formula, space group, theory, remark, result
"I41/amd ZrSiO4(110) on Pbam Ca2SnO4(010), fit 2", -, r2SCAN+rVV10 with HSE06 band edges, -, valence-band offset (ZrSiO4 minus Ca2SnO4) -1.43 eV; conduction-band offset (ZrSiO4 minus Ca2SnO4) 0.589 eV
Im-3m Cs(100) on Fm-3m MgO(100), -, r2SCAN+rVV10, -, shortest interfacial contact distance 3.31 Å; dipole-induced potential shift at the interface 0.288 eV
"Cmcm Y3Ge4(001) on P63mc AlN(10-10), fit 2", -, r2SCAN+rVV10, -, shortest interfacial contact distance 1.98 Å; dipole-induced potential shift at the interface 0.296 eV
"Fm-3m CaS(100) on Fd-3m Si(110), fit 2", -, r2SCAN+rVV10, -, ideal work of separation 0.580 J/m²; shortest interfacial contact distance 2.30 Å; dipole-induced potential shift at the interface -2.32 eV
Pa4Y3C10, #139, r2SCAN, -, epitaxial strain on diamond(001) (best symmetry-preserving lattice match) 1.0 %; misfit strain ε on the diamond(001) substrate (optimal simple match with symmetry preserved) 1.0 %; in-plane strain ε at the optimal simple epitaxial match with diamond(001) 1.0 %
Fm-3m Au(111) on R3c LiTaO3(11-20), -, r2SCAN+rVV10, this method failed a lab check: work of separation, ideal work of separation 0.657 J/m²
hexagonal AlB2 (10-12) deposited on tetragonal GeO2 (110), -, r2SCAN+rVV10, this method failed a lab check: work of separation, ideal work of separation 1.97 J/m²
PuBr3-type DyCl3 (021) deposited on cubic CdTe (110), -, r2SCAN+rVV10, -, ideal work of separation 0.112 J/m²; shortest interfacial contact distance 3.29 Å; dipole-induced potential shift at the interface 0.406 eV
trigonal SiTe2 (0001) deposited on hexagonal ZnO (0001)A, -, r2SCAN+rVV10, this method failed a lab check: work of separation, ideal work of separation 0.758 J/m²
Fm-3m NaCl(110) on F-43m GaN(110), -, r2SCAN+rVV10 with HSE06 band edges, -, valence-band offset (NaCl minus GaN) -2.63 eV; conduction-band offset (NaCl minus GaN) 1.05 eV
I4/mcm Mo2B(101) on F-43m GaSb(110), -, r2SCAN+rVV10, -, shortest interfacial contact distance 2.10 Å; dipole-induced potential shift at the interface -0.351 eV
Fm-3m AgBr(100) on Pm-3m BaZrO3(100), -, r2SCAN+rVV10 with HSE06 band edges, -, valence-band offset (AgBr minus BaZrO3) 1.92 eV; conduction-band offset (AgBr minus BaZrO3) -0.819 eV
rhombohedral barium metatitanate, -, r2SCAN, -, r2SCAN work of adhesion to Ag(001) 0.28 J/m²
"Fm-3m ZrN(100) on F-43m ZnS(100), fit 2", -, r2SCAN+rVV10, -, shortest interfacial contact distance 2.00 Å; dipole-induced potential shift at the interface -0.703 eV
bcc Cs (100) deposited on cubic CaS (100), -, r2SCAN+rVV10, this method failed a lab check: work of separation, ideal work of separation 0.155 J/m²
PaCoNi2Be2, Cmmm, r2SCAN, -, heat of formation -0.34 eV per atom